Calculations on chromium on the gold sublattice at the γus configuration for (111) slip by 1/6[11-2] in Au in Fm-3m with PBEsol on r2SCAN geometries (remark: not checked against measurements) yield a segregation energy (on the site nearest the fault plane, negative if bound) of 0.079 eV and a segregation energy (on the lowest site near the fault, negative if bound) of 0.003 eV.
With LC-ωPBE-D3(BJ)/SMD//B3LYP-D4, we obtain for the aqueous cleavage of the Si-Si bond of Si(OH)2-Si on an edge of a ten-atom cage cut from silicon and capped with H, as on a (100) face (a cluster model of silicon) by acid hydrolysis with H3O⁺ (3 further explicit waters, etchant at 1 mol/L, direct path with no adduct) (remark: this method missed its lab check; probably too high, as the hydronium must stay beside the bond) a Gibbs energy barrier at 25 °C (largest rise from the reactants or any minimum reached first) of 135.7 kJ/mol and a log10 of the Eyring rate per bond in s⁻¹ (25 °C, 1 mol/L of etchant) of -11.0.
With DFT-PBEsol, we obtain for interface diffusion of B along the Cu(111)‖3C-SiC(111) coincidence interface (Si-terminated 3C-SiC) (13:9 supercell match, relative rotation 13.9°, with the strain (-1.4% and -1.4%) applied to SiC) (remark: the same calculation in r2SCAN missed its lab check; an idealized interface) a segregation energy from its most stable site in bulk Cu (negative if bound) of -1.01 eV.
Calculations on a defect pair of a Ge substitutional and a Si interstitial (Ge_Si–Si_i) in diamond cubic Si in Fd-3m (total spin moment of 1 μB in the +1 charge state and 0 μB in the 0 charge state, with a metastable structure in the 0 charge state) with DFT-HSE06 (remark: one charge is never the lowest (negative U); it has rearranged away from the named sites; the carrier changes its orbital on the way; one vibration describes it poorly; from an extrapolated curve; such barriers missed their lab check, and real ones can be far lower) yield a classical capture barrier from the configuration-coordinate curves (electron capture at charge +1) of 0.14 eV and a classical capture barrier from the configuration-coordinate curves (hole capture at charge 0) of 0.01 eV.
Calculations on the (100) surface of Si0.5Ge0.5, reconstructed p(2×2) with buckled dimers and initially bare, after adsorbing 4.9 Cl per square nanometre (lateral cell area of 1.23 nm²) with r2SCAN+rVV10 (remark: from a provisional projection; one random arrangement of the alloy) yield a mean Cl-Si ICOHP (added Cl bonded to 1 Si) of -7.22 eV and a mean Cl-Si bond order ICOBI (added Cl bonded to 1 Si) of 0.91.
Calculations on (CH3)3CNH2 adsorbed on CO-precovered Ru(0001) with 7.9 CO per nm² (simulation cell of 1.02 nm² in the surface plane) with rev-vdW-DF2 (remark: this method missed its lab check on clean surfaces) yield an adsorption energy (negative if bound) of -2.01 eV and a change in adsorption energy from the clean surface (positive if weaker) of -0.57 eV.
Calculations on Mg on In's site next to Mo on In's site in bixbyite In2O3 in Ia-3 (in its lowest form at each charge) with DFT-HSE06 (remark: not checked against measurements) yield a transition level above valence band (+2/+1) of 1.95 eV, a pressure coefficient of the transition level's height above the valence band (+2/+1) of -13 meV/GPa and a pressure coefficient of the transition level's depth below the conduction band (+2/+1) of 51 meV/GPa.
With HSE06 on r2SCAN geometries, we obtain for an O atom (bonded to 4 Zn; 3.49 Å from the defect) at an O vacancy (charge +2; the missing O was bonded to 1 In and 2 Zn; nearest metals Zn at 2.0 Å, In at 2.1 Å, Zn at 2.4 Å, Zn at 3.4 Å and Zn at 3.4 Å) in amorphous In-Zn-O with In:Zn = 1:1 (remark: such values missed their lab check; a learned potential made the glass; includes a lasting rearrangement of the glass) a quadrupole coupling C_Q of ¹⁷O of -1.85 MHz.
Calculations on Al-substituting Sn at the [001] symmetric tilt Σ5 (310) grain boundary in CsCl-type IrAl (one impurity atom per 0.85 nm²) with DFT-r2SCAN (remark: not checked against measurements) yield a segregation energy from a substitutional site in bulk IrAl (negative if bound) (most stable site) of -2.02 eV.
With r2SCAN+rVV10, we obtain for the etch step SF6(g) → F (on 1 Ti) + SF5 (on 1 O) (SF6 breaking its S-F bond) on clean rutile TiO2(110) surface (lateral cell area of 1.15 nm²) (remark: its electronic state is in doubt; sensitive to the slab's thickness; the saddle may be that of another motion) a zero-point correction to the activation barrier (from the adsorbed state) of -0.11 eV and a zero-point correction to the transition-state energy (relative to the separated reactants) of -0.10 eV.
With r2SCAN molecular dynamics, we obtain for the recoil ejection of Si from the surface of bare C54-TiSi2(001) (kick along the outward normal to the Si atom, which has 4 Si-Ti and 3 Si-Si bonds to the surface and is outermost, 1.57 nm² cell at 0 K, one trajectory after a recoil of 5.949 eV) a gain in potential energy (at 80.44 fs) of 4.82 eV, a gain in potential energy (at 107.01 fs) of 5.13 eV and a gain in potential energy (at 138.81 fs) of 5.16 eV.
Calculations on a Br-on-Se substitution (BrSe) in ordered ZnSe0.25S0.75 in P-43m (ordered phase of the alloy) with HSE06 + a hydrogenic model with r2SCAN's band mass (remark: the host's gap may be too narrow; this method missed its lab check) yield a transition level above valence band (+1/0) of 3.00 eV and a transition level below conduction band (+1/0) of 0.03 eV.
With RPBE ΔSCF on r2SCAN+rVV10 geometries, we obtain for an O atom (in CH3O3S, which has no bond to the surface; bonded to S; accepting an H bond from N; one of 3 alike) of reacted MeSO3H (split into CH3O3S (with no bond to the surface) and H (on N)) on (111) surface of TiN with a full NH overlayer where the next nitrogen layer would lie (surface coverage 1.08 nm⁻²) (remark: its lab check passed, but had no case like this; an idealized termination; other products may be lower; the hole is probably overscreened in this small cell) a core-level O 1s binding energy (from the Fermi level, calibrated to one measured line) of 531.39 eV.
With r2SCAN on HSE06 geometries, we obtain for a Pb-on-Hf substitution (PbHf) in m-HfO2 (charge -1, spin 1/2, about C1 symmetry, nucleus: O with 3 Hf at 2.08 to 2.21 Å and 1 Pb at 2.40 Å, 2.4 Å from the atom with the most spin) (remark: this charge is never the stable one) a quadrupole coupling eQVzz/h of ¹⁷O of -1.27 MHz and a net spin on the atom (in its Voronoi cell) of 0.060 electrons.
With RPBE ΔSCF on r2SCAN+rVV10 geometries, we obtain for a C atom (bonded to H, 2 C and Ru; one of 3 alike) of intact adsorbed (benzene)(1,3-cyclohexadiene)ruthenium on clean Mo(110) (surface coverage 0.89 nm⁻²) (remark: not checked against measurements; partly dissociated, with a bond stretched by over 18%; a charge-transfer final state, so the main line may lie higher) a core-level C 1s binding-energy shift (relative to C bonded to H, 2 C and Ru in gaseous Ru(C6H6)(chd), a weighted mean over 8 such atoms, after adding the adsorbate-free surface's work function) of -0.88 eV.
With r2SCAN on r2SCAN+rVV10 geometries, we obtain for an O atom (in O4Ru; bonded to Ru, and to Si of the surface) of reacted RuO4 (turned into CH3O4Ru (with CH3 from the slab, on Si)) on α-cristobalite SiO2(101) surface with 4.9 Si-CH3 groups per nm² (surface coverage 0.61 nm⁻²) (remark: other products may be lower) a Bader charge of O (ground state) of -1.21 e, a Bader charge of O (with the core hole, counting its charge) of -0.76 e and an adsorbate's gain of Bader electrons with the core hole (which overstates the charge transfer) of 0.27.